Simulation summary

Compound  Space group  Case  Functional  Remark  Result
C  Fd-3m  C–As complex (C_i–As_C), charge 0, Cs symmetry, local vibrational mode: the 3rd highest of 4 found about its light atoms  r²SCAN  the defect's name may not fit its relaxed structure; the defect has a further local mode, which wasn't calculated  harmonic vibrational frequency shift on substituting ¹³C for the defect's ¹²C -9.3 cm-1
RuO4 on clean TiN(100)  -  coverage 0.86 per nm², intact  RPA@PBEsol//r2SCAN+rVV10  not checked against measurements; the RPA's k-mesh may be too coarse; partly dissociated, with a bond stretched by over 18%  energy of adsorption, negative when adsorption is favorable -8.14 eV
interstitial H in amorphous InGaZnO4  -  charge +1, as a hydroxyl whose O is bonded to Ga at 1.87 Å, In at 2.10 Å, with the next O 1.73 Å from H  r²SCAN  a learned potential made the glass; this method's wavenumbers just missed their lab check  calculated harmonic O-H stretch frequency 3120 cm-1; d(O–H) 0.995 Å; QTAIM charge of H 0.62 e
Ru  P6_3/mmc  atomic carbon adsorbed on the (0001) surface, unreconstructed, with the A step (close-packed, with a square microfacet), on the vicinal (01-19) surface with terraces 10.5 Å wide on average, between A and B steps in turn, one C per 8.1 Å of step, with C at the step, bonded to 2 Ru of the step's edge and 2 Ru of the step's foot  RPBE on rescaled PBEsol geometries  not checked against measurements  E − E(most stable terrace site) -0.03 eV
β-Si3N4(0001) surface with OH and NH densities of 6.0 and 6.0 nm⁻², respectively  -  reaction O-H* + Ru(tmm)(CO)3 → O-Ru(CO)3(tmm·H)* (Ru(tmm)(CO)3 = tricarbonyl(trimethylenemethane)ruthenium) at a full inhibitor layer of (dimethylamino)trimethylsilane (bound by SiMe3(NMe2) + H* → SiC3H9* + C2H7N; 2.0 per nm²), less one molecule per cell,, 1.50 nm² cell, gas at 10 Pa  transition-state theory on rev-vdW-DF2//r2SCAN+rVV10  not checked against measurements; the slab has a lower form; with estimated vibrations  Arrhenius activation energy for reaction from the adsorbed state (250 °C) 1.26 eV; decadic logarithm of the rate coefficient in s⁻¹ for reaction out of the adsorbed state at 250 °C 0.4; log10 of the back-reaction rate constant in s⁻¹ at 250 °C 2.5; log10(forward TOF / s⁻¹) at 250 °C, without the back reaction -8.6
amorphous Si2N2O (1.7 NH2/nm², 3.4 OH/nm², 3.4 NH/nm²)  -  reaction O-H* + SiHCl3 → O-SiHCl2* + HCl, 1.18 nm² cell  optB88-vdW//r2SCAN+rVV10  r2SCAN+rVV10 missed its lab check on barriers; its edge-sharing tetrahedra may be unusually reactive; one patch of a glass that a learned potential made; the slab has a lower form  ΔE‡ relative to the separated reactants -0.27 eV
*WOBr → *WO + *Br over W(110)  -  -  rev-vdW-DF2  this method missed its lab check  intrinsic activation energy of the surface step, from the adsorbed reactant 0.54 eV
monoclinic P21/c ZrO2 co-doped with La (12.5%) and Ta (12.5%) on the cation sublattice  -  stress-free, one quasi-random Zr24La4Ta4O64 cell  HSE06 on r2SCAN+rVV10 geometries  not checked against measurements; the polar phase is strongly distorted  shift of the highest occupied level from its position in the polar Pca2_1 phase, using anion alignment 0.14 eV; conduction band edge relative to that of the polar Pca21 phase, with levels aligned at the anions -0.29 eV
a free-standing (112) film of 8 cation layers cut from tetragonal (P42/nmc) ZrO2  -  indexed on a 3.6 × 3.6 × 5.2 Å cell, 2×1 cell, bare  r2SCAN+rVV10  not checked against measurements; it may have no barrier to the lower form; only metastable  effective coordination number (ECN) in cation layer 1 from the surface, top and bottom averaged 5.2; effective coordination number (ECN) in cation layer 2 from the surface, top and bottom averaged 6.0; effective coordination number (ECN) in cation layer 3 from the surface, top and bottom averaged 6.7; effective coordination number (ECN) in cation layer 4 from the surface, top and bottom averaged 6.5
non-crystalline In2O3  -  O atom (neighbours In at 2.13 Å (which has 5 O), In at 2.24 Å (5 O), In at 2.29 Å (5 O), In at 2.52 Å (6 O); 2.71 Å from the defect) at an O vacancy (charge +2; the missing O was bonded to 3 In; nearest metals In at 2.2 Å, In at 2.4 Å, In at 2.6 Å, In at 3.2 Å and In at 3.6 Å), 1 eV broadening, energy scale calibrated to ZnO's measured peak  r2SCAN with half a core hole  such values missed their lab check; a learned potential made the glass  O K-edge XAS peak position (5th of 5 peaks) 547.2 eV
amorphous indium gallium zinc oxide with an atomic ratio of In:Ga:Zn = 5:1:3  -  Zn atom (bonded to 4 O; to 5 O without the defect; 3.99 Å from the defect) at an O vacancy (charge 0; the missing O was bonded to 2 In, 1 Ga and 1 Zn; nearest metals Ga at 1.7 Å, Zn at 1.7 Å, In at 2.5 Å, In at 3.0 Å and Ga at 3.5 Å)  HSE06 on r2SCAN geometries  such values missed their lab check; a learned potential made the glass  nuclear quadrupole coupling constant C_Q of ⁶⁷Zn 19.2 MHz
substitutional F on the O site in amorphous Ga-Zn-O (Ga:Zn = 1:1)  -  at an O site originally bonded to Ga at 1.79 Å, Zn at 1.90 Å, Zn at 1.95 Å, Fermi level at the conduction band minimum, against ½F2 and ½O2  HISS  a learned potential made the glass; not checked against measurements; one site in one model; includes a lasting rearrangement of the glass  formation energy at charge -1 0.12 eV